Relaxed structures from a DFT study of Ge on B's site in BAs (F-43m)

They can include metastable forms and reference structures, such as a clean host or a free molecule. Learned potentials proposed many of the starting structures, and made any amorphous part.

A periodic cell (As128B127Ge, charge +1), relaxed in HSE06:
256
Lattice="-9.5425 9.5425 9.5425 9.5425 -9.5425 9.5425 9.5425 9.5425 -9.5425" pbc="T T T"
As 8.206 8.206 -8.206
B 9.548 7.111 -7.111
B 7.111 9.548 -7.112
As 8.345 5.932 -5.932
As 5.932 8.345 -5.932
B 4.77 4.771 -4.771
B 9.545 4.753 -4.753
B 7.153 7.153 -4.761
B 4.753 9.545 -4.753
As 3.578 3.578 -3.578
As 8.35 3.569 -3.569
As 13.114 3.581 -3.582
As 5.96 5.961 -3.572
As 10.734 5.962 -3.574
As 3.568 8.35 -3.569
As 8.348 8.348 -3.573
As 5.962 10.734 -3.574
As 3.581 13.114 -3.582
B 4.776 2.388 -2.388
B 9.543 2.38 -2.381
B 14.303 2.389 -2.389
B 2.388 4.776 -2.388
B 7.159 4.77 -2.384
B 11.926 4.772 -2.383
B 4.77 7.159 -2.384
B 9.542 7.156 -2.383
B 2.38 9.543 -2.381
B 7.156 9.543 -2.383
B 4.772 11.926 -2.383
B 2.389 14.304 -2.389
As 3.591 1.193 -1.193
As 8.35 1.191 -1.191
As 13.115 1.194 -1.194
As 1.192 3.591 -1.193
As 5.968 3.58 -1.192
As 10.734 3.578 -1.192
As 3.58 5.968 -1.192
As 8.35 5.964 -1.191
As 1.19 8.351 -1.191
As 5.964 8.35 -1.191
As 3.578 10.734 -1.192
As 1.194 13.115 -1.195
Ge 0 0 0
B 4.78 0 0
B 9.542 0 0
B 14.304 0 0
B 2.43 2.431 -0.006
B 7.159 2.386 0
B 11.925 2.386 0
B 0 4.78 0
B 4.789 4.789 -0.003
B 9.542 4.771 0
B 2.386 7.159 0
B 7.161 7.162 -0.001
B 0 9.542 0
B 4.771 9.542 0
B 2.386 11.926 0
B 0 14.304 0
As 3.591 -1.193 1.193
As 8.35 -1.191 1.191
As 13.115 -1.195 1.195
As 5.969 1.194 1.195
As 10.734 1.191 1.191
As 15.493 1.193 1.193
As -1.193 3.591 1.193
As 3.61 3.61 1.197
As 8.351 3.578 1.192
As 13.116 3.58 1.192
As 1.194 5.97 1.195
As 5.973 5.973 1.192
As 10.734 5.964 1.192
As -1.191 8.351 1.191
As 3.578 8.351 1.192
As 8.351 8.351 1.192
As 1.19 10.734 1.191
As 5.964 10.734 1.192
As -1.195 13.115 1.195
As 3.58 13.116 1.192
As 1.193 15.493 1.193
As 1.336 1.336 1.336
B 4.776 -2.389 2.389
B 9.543 -2.381 2.381
B 14.304 -2.389 2.389
B 2.431 -0.006 2.431
B 7.159 -0.001 2.386
B 11.925 0 2.386
B -0.006 2.431 2.431
B 4.781 2.389 2.389
B 9.541 2.38 2.381
B 14.308 2.388 2.389
B -2.389 4.776 2.389
B 2.389 4.781 2.389
B 7.158 4.772 2.383
B 11.925 4.77 2.384
B -0.001 7.159 2.386
B 4.772 7.158 2.383
B 9.542 7.156 2.383
B -2.381 9.543 2.381
B 2.38 9.542 2.381
B 7.156 9.542 2.383
B 0 11.926 2.386
B 4.77 11.926 2.384
B -2.389 14.304 2.389
B 2.388 14.309 2.389
As 3.578 -3.579 3.579
As 8.35 -3.569 3.569
As 13.114 -3.582 3.582
As 1.192 -1.193 3.591
As 5.968 -1.192 3.58
As 10.734 -1.192 3.578
As -1.193 1.193 3.591
As 3.61 1.197 3.611
As 8.351 1.192 3.578
As 13.116 1.192 3.58
As -3.579 3.578 3.579
As 1.197 3.61 3.611
As 5.97 3.581 3.582
As 10.734 3.569 3.569
As -1.192 5.968 3.58
As 3.581 5.97 3.582
As 8.35 5.962 3.574
As -3.569 8.35 3.569
As 1.192 8.351 3.578
As 5.962 8.351 3.574
As -1.192 10.734 3.578
As 3.568 10.735 3.569
As -3.582 13.114 3.582
As 1.191 13.116 3.58
B 4.77 -4.771 4.771
B 9.545 -4.753 4.753
B 2.388 -2.389 4.776
B 7.159 -2.384 4.77
B 11.926 -2.383 4.772
B 0 0 4.78
B 4.789 -0.003 4.789
B 9.542 0 4.771
B -2.389 2.388 4.776
B 2.389 2.389 4.781
B 7.158 2.383 4.772
B 11.925 2.383 4.77
B -4.771 4.771 4.771
B -0.003 4.789 4.789
B 4.771 4.771 4.772
B 9.539 4.753 4.753
B -2.384 7.159 4.77
B 2.383 7.159 4.772
B 7.154 7.154 4.766
B -4.754 9.545 4.753
B 0 9.542 4.771
B 4.753 9.54 4.753
B -2.384 11.926 4.772
B 2.383 11.926 4.77
As 8.345 -5.932 5.932
As 10.739 5.932 5.932
As -5.932 8.345 5.932
As 5.931 10.739 5.932
As 5.96 -3.572 5.961
As 10.734 -3.574 5.962
As 3.58 -1.192 5.969
As 8.35 -1.192 5.964
As 1.194 1.194 5.97
As 5.973 1.192 5.974
As 10.734 1.191 5.964
As -1.192 3.58 5.969
As 3.581 3.581 5.971
As 8.35 3.574 5.962
As -3.572 5.961 5.961
As 1.192 5.973 5.974
As 5.963 5.964 5.964
As 8.349 8.349 5.951
As -1.192 8.35 5.964
As 3.574 8.351 5.962
As -3.574 10.734 5.962
As 1.191 10.734 5.964
B 9.548 -7.112 7.112
B 9.536 7.111 7.112
B -7.112 9.548 7.112
B 7.111 9.537 7.112
B 7.153 -4.762 7.153
B 4.77 -2.384 7.159
B 9.542 -2.383 7.157
B 2.386 -0.001 7.159
B 7.162 -0.001 7.162
B -0.001 2.386 7.159
B 4.772 2.383 7.159
B 9.542 2.383 7.156
B -2.384 4.77 7.159
B 2.383 4.772 7.159
B 7.154 4.766 7.154
B -4.762 7.153 7.153
B -0.001 7.162 7.162
B 4.766 7.154 7.154
B -2.384 9.543 7.157
B 2.383 9.542 7.157
As 8.206 -8.206 8.206
As -8.206 8.206 8.206
As 5.931 -5.932 8.345
As 8.347 -3.573 8.348
As -5.932 5.932 8.346
As 8.349 5.951 8.349
As -3.573 8.348 8.348
As 5.951 8.349 8.349
As 3.568 -3.569 8.35
As 1.19 -1.191 8.351
As 5.964 -1.192 8.351
As -1.191 1.191 8.351
As 3.578 1.192 8.351
As 8.351 1.191 8.352
As -3.569 3.568 8.35
As 1.192 3.578 8.351
As 5.962 3.574 8.351
As -1.192 5.964 8.351
As 3.574 5.962 8.351
As 1.191 8.351 8.352
B 7.111 -7.112 9.548
B 4.753 -4.753 9.545
B 2.38 -2.381 9.543
B 7.156 -2.383 9.543
B 0 0 9.543
B 4.771 0 9.543
B -2.381 2.38 9.543
B 2.38 2.38 9.542
B 7.156 2.383 9.542
B -4.754 4.753 9.545
B 0 4.771 9.543
B 4.753 4.753 9.54
B -7.112 7.111 9.548
B 7.111 7.111 9.537
B -2.384 7.156 9.543
B 2.383 7.156 9.542
As 5.962 -3.574 10.734
As 3.578 -1.192 10.734
As 1.19 1.191 10.734
As 5.964 1.191 10.735
As -1.192 3.578 10.734
As 3.568 3.569 10.735
As 5.932 5.932 10.74
As -3.574 5.962 10.734
As 1.191 5.964 10.735
B 4.772 -2.383 11.926
B 2.386 0 11.926
B 0 2.386 11.926
B 4.77 2.384 11.926
B -2.384 4.772 11.926
B 2.383 4.77 11.926
As 3.581 -3.582 13.115
As 1.194 -1.195 13.115
As -1.195 1.194 13.115
As 3.58 1.192 13.117
As -3.582 3.581 13.115
As 1.191 3.58 13.117
B 2.389 -2.389 14.304
B 0 0 14.305
B -2.389 2.389 14.304
B 2.388 2.388 14.309
As 1.192 1.193 15.494

A periodic cell (As128B127Ge, charge +1), relaxed in DD-r2SCAN (10.7% exact exchange):
256
Lattice="-9.5469 9.5469 9.5469 9.5469 -9.5469 9.5469 9.5469 9.5469 -9.5469" pbc="T T T"
As 8.212 8.213 -8.213
B 9.551 7.115 -7.115
B 7.114 9.552 -7.115
As 8.348 5.935 -5.935
As 5.934 8.349 -5.935
B 4.772 4.773 -4.773
B 9.548 4.756 -4.756
B 7.156 7.157 -4.763
B 4.755 9.55 -4.756
As 3.579 3.58 -3.58
As 8.353 3.571 -3.57
As 13.119 3.583 -3.583
As 5.962 5.964 -3.573
As 10.738 5.965 -3.575
As 3.57 8.354 -3.57
As 8.351 8.352 -3.574
As 5.964 10.739 -3.575
As 3.582 13.121 -3.583
B 4.777 2.39 -2.389
B 9.546 2.382 -2.382
B 14.309 2.39 -2.39
B 2.388 4.778 -2.389
B 7.161 4.772 -2.384
B 11.931 4.775 -2.384
B 4.771 7.163 -2.384
B 9.546 7.16 -2.384
B 2.381 9.548 -2.382
B 7.159 9.547 -2.384
B 4.774 11.932 -2.384
B 2.389 14.31 -2.39
As 3.592 1.194 -1.193
As 8.354 1.191 -1.191
As 13.12 1.195 -1.195
As 1.192 3.593 -1.193
As 5.97 3.582 -1.192
As 10.738 3.58 -1.192
As 3.581 5.971 -1.192
As 8.353 5.967 -1.192
As 1.19 8.355 -1.191
As 5.966 8.354 -1.192
As 3.579 10.739 -1.192
As 1.194 13.121 -1.195
Ge -0.001 0 0
B 4.782 0 0
B 9.546 0 0
B 14.31 0 0
B 2.43 2.432 -0.005
B 7.162 2.387 0
B 11.93 2.387 0.001
B -0.001 4.783 0
B 4.79 4.791 -0.002
B 9.546 4.773 0
B 2.386 7.163 0
B 7.164 7.165 0
B -0.001 9.547 0
B 4.772 9.547 0
B 2.386 11.931 0.001
B -0.001 14.311 0
As 3.592 -1.194 1.194
As 8.354 -1.192 1.192
As 13.12 -1.195 1.195
As 5.971 1.195 1.196
As 10.738 1.191 1.192
As 15.5 1.194 1.194
As -1.195 3.593 1.194
As 3.61 3.612 1.198
As 8.354 3.58 1.193
As 13.122 3.582 1.193
As 1.194 5.973 1.195
As 5.975 5.976 1.193
As 10.738 5.967 1.192
As -1.193 8.355 1.192
As 3.579 8.355 1.193
As 8.354 8.356 1.192
As 1.19 10.739 1.192
As 5.966 10.739 1.192
As -1.196 13.121 1.195
As 3.581 13.123 1.193
As 1.192 15.501 1.194
As 1.333 1.334 1.334
B 4.777 -2.39 2.39
B 9.546 -2.382 2.382
B 14.309 -2.39 2.391
B 2.43 -0.005 2.432
B 7.162 0 2.388
B 11.93 0 2.388
B -0.007 2.432 2.432
B 4.782 2.39 2.391
B 9.545 2.382 2.382
B 14.314 2.39 2.39
B -2.391 4.778 2.39
B 2.389 4.784 2.391
B 7.161 4.775 2.385
B 11.93 4.772 2.385
B -0.001 7.163 2.387
B 4.773 7.162 2.385
B 9.545 7.16 2.385
B -2.383 9.548 2.382
B 2.381 9.546 2.382
B 7.159 9.547 2.385
B -0.001 11.931 2.387
B 4.771 11.931 2.385
B -2.391 14.31 2.391
B 2.389 14.315 2.39
As 3.579 -3.58 3.581
As 8.353 -3.571 3.571
As 13.119 -3.583 3.584
As 1.192 -1.194 3.593
As 5.97 -1.192 3.582
As 10.738 -1.193 3.58
As -1.195 1.193 3.593
As 3.61 1.198 3.612
As 8.354 1.192 3.58
As 13.122 1.192 3.582
As -3.581 3.58 3.581
As 1.197 3.612 3.612
As 5.972 3.583 3.584
As 10.739 3.571 3.571
As -1.193 5.971 3.582
As 3.582 5.973 3.584
As 8.354 5.965 3.576
As -3.572 8.354 3.571
As 1.191 8.355 3.58
As 5.964 8.355 3.576
As -1.194 10.739 3.58
As 3.57 10.74 3.571
As -3.585 13.121 3.584
As 1.191 13.123 3.582
B 4.772 -4.773 4.773
B 9.548 -4.756 4.756
B 2.389 -2.39 4.779
B 7.161 -2.385 4.773
B 11.931 -2.384 4.775
B -0.001 0 4.783
B 4.79 -0.003 4.791
B 9.546 0 4.774
B -2.391 2.39 4.779
B 2.389 2.39 4.784
B 7.161 2.384 4.775
B 11.93 2.385 4.773
B -4.774 4.773 4.773
B -0.004 4.791 4.791
B 4.773 4.774 4.774
B 9.543 4.756 4.756
B -2.386 7.163 4.773
B 2.383 7.162 4.775
B 7.156 7.157 4.769
B -4.757 9.55 4.756
B -0.001 9.547 4.774
B 4.755 9.544 4.756
B -2.386 11.932 4.775
B 2.384 11.931 4.773
As 8.348 -5.935 5.936
As 10.744 5.935 5.936
As -5.936 8.349 5.936
As 5.934 10.745 5.936
As 5.962 -3.574 5.964
As 10.738 -3.576 5.965
As 3.581 -1.192 5.972
As 8.353 -1.192 5.967
As 1.194 1.195 5.973
As 5.975 1.193 5.977
As 10.738 1.192 5.967
As -1.193 3.582 5.972
As 3.582 3.583 5.974
As 8.354 3.576 5.965
As -3.575 5.964 5.964
As 1.192 5.976 5.977
As 5.966 5.967 5.967
As -1.193 8.354 5.968
As 3.575 8.355 5.965
As 8.352 8.353 5.954
As -3.577 10.739 5.966
As 1.191 10.739 5.968
B 9.551 -7.115 7.116
B 9.54 7.115 7.116
B 7.114 9.542 7.116
B -7.117 9.552 7.116
B 7.156 -4.763 7.157
B 4.771 -2.385 7.163
B 9.546 -2.384 7.16
B 2.386 0 7.163
B 7.164 -0.001 7.165
B -0.001 2.387 7.163
B 4.773 2.384 7.163
B 9.545 2.384 7.16
B -2.386 4.772 7.163
B 2.383 4.775 7.162
B 7.156 4.768 7.158
B -4.764 7.157 7.157
B -0.002 7.165 7.165
B 4.767 7.157 7.158
B -2.385 9.547 7.16
B 2.383 9.547 7.16
As 8.212 -8.213 8.214
As -8.214 8.213 8.214
As 5.934 -5.935 8.35
As -5.936 5.935 8.35
As 3.57 -3.571 8.354
As 8.351 -3.574 8.352
As 1.19 -1.191 8.355
As 5.966 -1.192 8.355
As -1.193 1.191 8.355
As 3.579 1.193 8.355
As 8.354 1.192 8.356
As -3.572 3.571 8.354
As 1.191 3.58 8.355
As 5.964 3.576 8.355
As -1.193 5.967 8.355
As 3.575 5.965 8.355
As 8.352 5.954 8.354
As -3.575 8.352 8.352
As 1.191 8.355 8.356
As 5.953 8.353 8.354
B 2.381 -2.382 9.548
B 7.159 -2.384 9.548
B -0.001 0 9.547
B 4.772 0 9.547
B -2.383 2.382 9.548
B 2.381 2.382 9.547
B 7.159 2.384 9.547
B -4.757 4.756 9.55
B -0.001 4.773 9.547
B 4.755 4.756 9.545
B 7.114 7.115 9.542
B -2.385 7.16 9.548
B 2.383 7.16 9.547
B 7.114 -7.115 9.553
B 4.755 -4.756 9.55
B -7.117 7.115 9.553
As 5.964 -3.576 10.74
As 3.579 -1.193 10.739
As 1.19 1.191 10.739
As 5.966 1.192 10.74
As -1.194 3.58 10.739
As 3.57 3.571 10.74
As 5.934 5.935 10.745
As -3.577 5.965 10.74
As 1.191 5.967 10.74
B 4.774 -2.384 11.932
B 2.386 0 11.932
B -0.001 2.387 11.932
B 4.771 2.385 11.932
B -2.386 4.775 11.932
B 2.384 4.772 11.932
As 3.582 -3.583 13.121
As 1.194 -1.195 13.122
As -1.196 1.195 13.122
As 3.581 1.192 13.123
As -3.584 3.583 13.121
As 1.191 3.582 13.123
B 2.389 -2.39 14.311
B -0.001 0 14.312
B -2.391 2.39 14.311
B 2.388 2.39 14.316
As 1.192 1.194 15.501

A periodic cell (As128B127Ge, charge +1), relaxed in r2SCAN:
256
Lattice="-9.5691 9.5691 9.5691 9.5691 -9.5691 9.5691 9.5691 9.5691 -9.5691" pbc="T T T"
As 8.23 8.232 -8.231
B 9.573 7.132 -7.131
B 7.131 9.574 -7.131
As 8.367 5.949 -5.948
As 5.948 8.368 -5.949
B 4.783 4.784 -4.784
B 9.571 4.767 -4.766
B 7.172 7.173 -4.774
B 4.766 9.572 -4.767
As 3.587 3.588 -3.588
As 8.372 3.579 -3.579
As 13.15 3.592 -3.591
As 5.976 5.977 -3.581
As 10.763 5.979 -3.584
As 3.578 8.373 -3.579
As 8.37 8.371 -3.582
As 5.978 10.764 -3.584
As 3.591 13.151 -3.591
B 4.788 2.395 -2.395
B 9.568 2.387 -2.387
B 14.342 2.396 -2.395
B 2.394 4.79 -2.395
B 7.178 4.783 -2.39
B 11.958 4.786 -2.39
B 4.782 7.179 -2.39
B 9.568 7.176 -2.389
B 2.386 9.57 -2.387
B 7.175 9.569 -2.389
B 4.785 11.959 -2.39
B 2.395 14.343 -2.396
As 3.6 1.196 -1.196
As 8.373 1.194 -1.194
As 13.151 1.198 -1.197
As 1.195 3.601 -1.196
As 5.984 3.59 -1.195
As 10.763 3.588 -1.195
As 3.589 5.985 -1.195
As 8.373 5.981 -1.194
As 1.193 8.374 -1.194
As 5.98 8.374 -1.194
As 3.587 10.764 -1.195
As 1.197 13.152 -1.198
Ge -0.001 0 0
B 4.793 0 0
B 9.568 0 0
B 14.343 0 0
B 2.436 2.437 -0.005
B 7.178 2.393 0
B 11.958 2.393 0.001
B -0.001 4.794 0
B 4.801 4.802 -0.002
B 9.568 4.785 0
B 2.392 7.179 0
B 7.181 7.182 0
B -0.001 9.569 0
B 4.783 9.569 0
B 2.392 11.959 0.001
B -0.001 14.344 0
As 3.6 -1.196 1.197
As 8.373 -1.194 1.195
As 13.151 -1.198 1.198
As 5.985 1.198 1.198
As 10.763 1.194 1.195
As 15.536 1.196 1.197
As -1.197 3.601 1.197
As 3.619 3.62 1.201
As 8.373 3.588 1.196
As 13.152 3.59 1.195
As 1.197 5.986 1.198
As 5.989 5.99 1.196
As 10.763 5.981 1.195
As -1.195 8.374 1.195
As 3.587 8.374 1.196
As 8.374 8.375 1.195
As 1.193 10.764 1.195
As 5.98 10.764 1.195
As -1.199 13.152 1.198
As 3.589 13.153 1.195
As 1.195 15.537 1.197
As 1.336 1.338 1.338
B 4.788 -2.395 2.396
B 9.568 -2.387 2.388
B 14.342 -2.396 2.396
B 2.436 -0.005 2.438
B 7.178 0 2.393
B 11.958 0 2.393
B -0.007 2.437 2.438
B 4.794 2.396 2.396
B 9.567 2.387 2.388
B 14.348 2.395 2.396
B -2.396 4.789 2.396
B 2.395 4.795 2.396
B 7.178 4.786 2.39
B 11.958 4.783 2.391
B -0.001 7.179 2.393
B 4.785 7.179 2.39
B 9.568 7.176 2.39
B -2.389 9.57 2.388
B 2.386 9.569 2.388
B 7.175 9.569 2.39
B -0.001 11.959 2.393
B 4.782 11.959 2.391
B -2.397 14.343 2.396
B 2.394 14.349 2.396
As 3.587 -3.589 3.589
As 8.372 -3.579 3.579
As 13.15 -3.592 3.592
As 1.195 -1.196 3.602
As 5.984 -1.195 3.591
As 10.763 -1.195 3.589
As -1.197 1.196 3.602
As 3.619 1.201 3.621
As 8.373 1.195 3.589
As 13.152 1.195 3.591
As -3.59 3.588 3.589
As 1.199 3.62 3.621
As 5.986 3.592 3.592
As 10.764 3.579 3.579
As -1.196 5.985 3.591
As 3.591 5.987 3.592
As 8.373 5.979 3.584
As -3.58 8.373 3.579
As 1.194 8.374 3.589
As 5.978 8.374 3.584
As -1.197 10.764 3.589
As 3.578 10.765 3.579
As -3.593 13.151 3.592
As 1.194 13.153 3.591
B 4.783 -4.784 4.784
B 9.57 -4.767 4.767
B 2.394 -2.395 4.79
B 7.178 -2.39 4.784
B 11.958 -2.39 4.786
B -0.001 0 4.794
B 4.801 -0.003 4.803
B 9.568 0 4.785
B -2.396 2.395 4.79
B 2.395 2.396 4.795
B 7.178 2.39 4.786
B 11.958 2.39 4.784
B -4.785 4.784 4.784
B -0.004 4.802 4.803
B 4.784 4.785 4.786
B 9.565 4.767 4.767
B -2.391 7.179 4.784
B 2.389 7.179 4.786
B 7.173 7.174 4.78
B -4.768 9.572 4.767
B -0.001 9.569 4.785
B 4.766 9.567 4.767
B -2.391 11.959 4.786
B 2.389 11.959 4.784
As 8.367 -5.949 5.949
As 10.769 5.949 5.949
As -5.95 8.368 5.949
As 5.948 10.77 5.949
As 5.976 -3.582 5.978
As 10.763 -3.584 5.979
As 3.589 -1.195 5.985
As 8.373 -1.195 5.981
As 1.197 1.198 5.987
As 5.989 1.196 5.991
As 10.763 1.195 5.981
As -1.196 3.59 5.985
As 3.591 3.592 5.988
As 8.373 3.584 5.979
As -3.583 5.977 5.978
As 1.195 5.99 5.991
As 5.979 5.981 5.981
As -1.196 8.374 5.981
As 3.583 8.374 5.979
As 8.372 8.373 5.968
As -3.585 10.764 5.979
As 1.194 10.764 5.981
B 9.573 -7.132 7.132
B 9.563 7.132 7.132
B -7.133 9.574 7.132
B 7.131 9.564 7.132
B 7.172 -4.774 7.174
B 4.782 -2.39 7.179
B 9.568 -2.39 7.177
B 2.392 0 7.18
B 7.181 -0.001 7.182
B -0.001 2.393 7.18
B 4.785 2.39 7.179
B 9.568 2.39 7.177
B -2.391 4.783 7.179
B 2.389 4.786 7.179
B 7.173 4.78 7.174
B -4.775 7.173 7.174
B -0.002 7.182 7.182
B 4.778 7.174 7.174
B -2.391 9.569 7.177
B 2.389 9.569 7.177
As 8.23 -8.232 8.232
As -8.233 8.232 8.232
As 5.948 -5.949 8.369
As 3.578 -3.579 8.374
As 8.37 -3.583 8.372
As 1.193 -1.194 8.375
As 5.98 -1.195 8.374
As -1.195 1.194 8.375
As 3.587 1.195 8.375
As 8.374 1.195 8.375
As -3.58 3.579 8.374
As 1.194 3.588 8.375
As 5.978 3.584 8.375
As -5.95 5.949 8.369
As -1.196 5.981 8.374
As 3.583 5.979 8.374
As 8.372 5.968 8.373
As -3.584 8.371 8.372
As 1.194 8.375 8.375
As 5.967 8.373 8.373
B 7.131 -7.132 9.575
B 4.766 -4.767 9.572
B 2.386 -2.387 9.57
B 7.175 -2.39 9.57
B -0.001 0 9.569
B 4.783 0 9.569
B -2.389 2.387 9.57
B 2.386 2.387 9.569
B 7.175 2.39 9.569
B -4.768 4.767 9.572
B -0.001 4.785 9.569
B 4.766 4.767 9.567
B -7.133 7.132 9.575
B 7.131 7.132 9.564
B -2.391 7.176 9.57
B 2.389 7.176 9.569
As 5.978 -3.584 10.765
As 3.587 -1.195 10.764
As 1.193 1.194 10.764
As 5.98 1.195 10.765
As -1.196 3.588 10.764
As 3.578 3.579 10.765
As 5.948 5.949 10.77
As -3.585 5.979 10.764
As 1.194 5.981 10.765
B 4.785 -2.39 11.96
B 2.392 0 11.959
B -0.001 2.393 11.959
B 4.782 2.39 11.96
B -2.391 4.786 11.96
B 2.389 4.783 11.96
As 3.591 -3.592 13.151
As 1.197 -1.198 13.152
As -1.199 1.198 13.152
As 3.589 1.195 13.154
As -3.593 3.592 13.151
As 1.194 3.59 13.154
B 2.395 -2.396 14.344
B -0.001 0 14.345
B -2.397 2.396 14.344
B 2.394 2.395 14.349
As 1.195 1.196 15.537
